Simulation summary

Calculations on NbRu2Al3 (P4/mmm) with DFT (PBEsol) yield a lowest zone-center optical phonon frequency (negative if imaginary) of 123.7 cm-1.